DFT results

Task: estimate the r2SCAN result for Sc₂Pd₃PtGa₂ in Pmc2₁.
Answer: net magnetic moment 0.00 μB per atom

Q: What does the learned potential PET-MAD, at its own relaxed structure and not DFT's give for HfCu₂ in Imma?
A: The volume in a learned potential, at its own relaxed structure is 14.82 Å³ per atom, the formation energy in a learned potential, at its own relaxed structures is -0.141 eV per atom and the energy above rivals in a learned potential, at its own relaxed structures is 38 meV per atom.